{"compound": "orthorhombic NbW₃C₄", "space_group": "Fmm2, orthorhombic", "method": "r²SCAN", "density of states within about 0.2 eV of the Fermi level [states/eV per atom]": 0.335}
{"compound": "cubic Ni₆BBi₂", "space_group": "Fm3̄m, cubic", "method": "HSE12s", "density of states within about 0.2 eV of the Fermi level [states/eV per atom]": 0.381}